Within Boltzmann equation in PET-MAD, on a structure that the potential relaxed and DFT didn't, monoclinic Sn7ZrO16 (space group P2/m) (temperature: 300) is found to have a 4ph share of the total scattering rate of heat-carrying phonons at 300 K (phonon BTE with an ML potential) of 3.8 %, a Λ50 at 300 K (phonon BTE, MLIP) of 60.6 nm, a 300 K lattice thermal conductivity (LTC) along a from the Peierls–Boltzmann equation using a machine-learned potential of 23.16 W/mK, a κL along b at 300 K (BTE, MLIP) of 41.48 W/mK and a c-axis κ_lat at 300 K from Boltzmann transport with a machine-learned force field of 24.16 W/mK. hexagonal Ga3ScAu4O8 (space group P63/mmc) (temperature: 300, grain: 50) was studied in Boltzmann equation in PET-MAD, on a structure that the potential relaxed and DFT didn't, where its 4ph share of the total scattering rate of heat-carrying phonons at 300 K (phonon BTE with an ML potential) equals 11.1 %, its Λ50 at 300 K (phonon BTE, MLIP) equals 67.3 nm, its 300 K lattice thermal conductivity (LTC) along a from the Peierls–Boltzmann equation using a machine-learned potential equals 9.58 W/mK, its κL along b at 300 K (BTE, MLIP) equals 9.58 W/mK, its c-axis κ_lat at 300 K from Boltzmann transport with a machine-learned force field equals 18.70 W/mK and its average lattice thermal conductivity at 300 K for a grain size of 50 nm (BTE, machine-learning potential) equals 5.41 W/mK. Within Boltzmann equation in PET-MAD, on a structure that the potential relaxed and DFT didn't, rhombohedral Pt3Co7Mg3Cu13O26 (space group R3) (temperature: 300, grain: 50) is found to have a 4ph share of the total scattering rate of heat-carrying phonons at 300 K (phonon BTE with an ML potential) of 12.1 %, a Λ50 at 300 K (phonon BTE, MLIP) of 324.0 nm, a 300 K lattice thermal conductivity (LTC) along a from the Peierls–Boltzmann equation using a machine-learned potential of 19.93 W/mK, a κL along b at 300 K (BTE, MLIP) of 19.93 W/mK, a c-axis κ_lat at 300 K from Boltzmann transport with a machine-learned force field of 27.52 W/mK and an average lattice thermal conductivity at 300 K for a grain size of 50 nm (BTE, machine-learning potential) of 5.43 W/mK. orthorhombic Ga3MgGeN5 (space group C2221) (temperature: 300) was studied in Boltzmann equation in PET-MAD, on a structure that the potential relaxed and DFT didn't, where its 4ph share of the total scattering rate of heat-carrying phonons at 300 K (phonon BTE with an ML potential) equals 2.6 %, its Λ50 at 300 K (phonon BTE, MLIP) equals 297.1 nm, its 300 K lattice thermal conductivity (LTC) along a from the Peierls–Boltzmann equation using a machine-learned potential equals 91.06 W/mK, its κL along b at 300 K (BTE, MLIP) equals 76.63 W/mK and its c-axis κ_lat at 300 K from Boltzmann transport with a machine-learned force field equals 94.80 W/mK. orthorhombic InCd2NaO4 (space group C2221) (temperature: 300) was studied in Boltzmann equation in PET-MAD, on a structure that the potential relaxed and DFT didn't, where its 4ph share of the total scattering rate of heat-carrying phonons at 300 K (phonon BTE with an ML potential) equals 5.2 %, its Λ50 at 300 K (phonon BTE, MLIP) equals 93.8 nm, its 300 K lattice thermal conductivity (LTC) along a from the Peierls–Boltzmann equation using a machine-learned potential equals 4.33 W/mK, its κL along b at 300 K (BTE, MLIP) equals 3.64 W/mK and its c-axis κ_lat at 300 K from Boltzmann transport with a machine-learned force field equals 5.14 W/mK. trigonal VMg2O3 (space group P-3m1) (temperature: 300) was studied in Boltzmann equation in PET-OMat, on a structure that the potential relaxed and DFT didn't, where its 4ph share of the total scattering rate of heat-carrying phonons at 300 K (phonon BTE with an ML potential) equals 9.4 %, its Λ50 at 300 K (phonon BTE, MLIP) equals 18.0 nm, its 300 K lattice thermal conductivity (LTC) along a from the Peierls–Boltzmann equation using a machine-learned potential equals 21.36 W/mK, its κL along b at 300 K (BTE, MLIP) equals 21.36 W/mK and its c-axis κ_lat at 300 K from Boltzmann transport with a machine-learned force field equals 15.25 W/mK. Within Boltzmann equation in PET-MAD, on a structure that the potential relaxed and DFT didn't, Cu2SiTe3 (space group Cc) (temperature: 300) is found to have a 4ph share of the total scattering rate of heat-carrying phonons at 300 K (phonon BTE with an ML potential) of 14.4 %, a Λ50 at 300 K (phonon BTE, MLIP) of 123.4 nm, a 300 K lattice thermal conductivity (LTC) along a from the Peierls–Boltzmann equation using a machine-learned potential of 6.95 W/mK, a κL along b at 300 K (BTE, MLIP) of 6.06 W/mK and a c-axis κ_lat at 300 K from Boltzmann transport with a machine-learned force field of 6.89 W/mK. Within Boltzmann equation in PET-MAD, on a structure that the potential relaxed and DFT didn't, triclinic TiPb7O16 (space group P-1) (temperature: 300) is found to have a 4ph share of the total scattering rate of heat-carrying phonons at 300 K (phonon BTE with an ML potential) of 5.3 %, a Λ50 at 300 K (phonon BTE, MLIP) of 44.6 nm, a 300 K lattice thermal conductivity (LTC) along a from the Peierls–Boltzmann equation using a machine-learned potential of 4.34 W/mK, a κL along b at 300 K (BTE, MLIP) of 3.61 W/mK and a c-axis κ_lat at 300 K from Boltzmann transport with a machine-learned force field of 4.54 W/mK. Within Boltzmann equation in PET-MAD, on a structure that the potential relaxed and DFT didn't, monoclinic Al4OsFe (space group P2/m) (temperature: 300) is found to have a 4ph share of the total scattering rate of heat-carrying phonons at 300 K (phonon BTE with an ML potential) of 3.0 %, a Λ50 at 300 K (phonon BTE, MLIP) of 59.9 nm, a 300 K lattice thermal conductivity (LTC) along a from the Peierls–Boltzmann equation using a machine-learned potential of 8.54 W/mK, a κL along b at 300 K (BTE, MLIP) of 10.60 W/mK and a c-axis κ_lat at 300 K from Boltzmann transport with a machine-learned force field of 7.41 W/mK. rhombohedral VMg4O5 (space group R-3m) (temperature: 300) was studied in Boltzmann equation in PET-OMat, on a structure that the potential relaxed and DFT didn't, where its 4ph share of the total scattering rate of heat-carrying phonons at 300 K (phonon BTE with an ML potential) equals 11.0 %, its Λ50 at 300 K (phonon BTE, MLIP) equals 14.3 nm, its 300 K lattice thermal conductivity (LTC) along a from the Peierls–Boltzmann equation using a machine-learned potential equals 20.42 W/mK, its κL along b at 300 K (BTE, MLIP) equals 20.42 W/mK and its c-axis κ_lat at 300 K from Boltzmann transport with a machine-learned force field equals 14.21 W/mK. Within Boltzmann equation in PET-MAD, on a structure that the potential relaxed and DFT didn't, rhombohedral Au13Pt3Co7Mg3O26 (space group R3) (temperature: 300, grain: 50) is found to have a 4ph share of the total scattering rate of heat-carrying phonons at 300 K (phonon BTE with an ML potential) of 7.2 %, a Λ50 at 300 K (phonon BTE, MLIP) of 125.5 nm, a 300 K lattice thermal conductivity (LTC) along a from the Peierls–Boltzmann equation using a machine-learned potential of 12.19 W/mK, a κL along b at 300 K (BTE, MLIP) of 12.19 W/mK, a c-axis κ_lat at 300 K from Boltzmann transport with a machine-learned force field of 17.95 W/mK and an average lattice thermal conductivity at 300 K for a grain size of 50 nm (BTE, machine-learning potential) of 5.12 W/mK. Within Boltzmann equation in PET-MAD, on a structure that the potential relaxed and DFT didn't, trigonal Sn4In17Mg4Y5N30 (space group P3) (temperature: 300, grain: 50) is found to have a 4ph share of the total scattering rate of heat-carrying phonons at 300 K (phonon BTE with an ML potential) of 6.0 %, a Λ50 at 300 K (phonon BTE, MLIP) of 245.8 nm, a 300 K lattice thermal conductivity (LTC) along a from the Peierls–Boltzmann equation using a machine-learned potential of 22.87 W/mK, a κL along b at 300 K (BTE, MLIP) of 22.87 W/mK, a c-axis κ_lat at 300 K from Boltzmann transport with a machine-learned force field of 15.35 W/mK and an average lattice thermal conductivity at 300 K for a grain size of 50 nm (BTE, machine-learning potential) of 5.40 W/mK.